r²SCAN on HSE06 geometries run on 4H-SiC, complex of vanadium at the Si position and the Si vacancy, 4H polytype, charge -1, spin 1, on the hexagonal site of Si and the quasi-cubic site of Si, about Cs symmetry, nucleus: Si with 4 C at 1.83 to 1.90 Å, 3.7 Å from the atom with the most spin, mean of 2 alike (remark: the isotropic part lacks core polarization) finished: isotropic ²⁹Si hyperfine coupling a = 11.7 MHz, axial ²⁹Si hyperfine coupling b (A∥ = a + 2b) = 0.07 MHz
PBEsol on HSE06 geometries run on c-Si, Bi-Zn pair (Bi_{Si}–Zn_{Si}), charge 0, spin 1/2, about Cs symmetry, nucleus: Si with 4 Si at 2.35 to 2.36 Å, 3.76 Å from the atom with the most spin (remark: probably depends on the cell's size; the isotropic part lacks core polarization) finished: isotropic ²⁹Si hyperfine coupling a = -8.49 MHz, axial ²⁹Si hyperfine coupling b (A∥ = a + 2b) = -3.61 MHz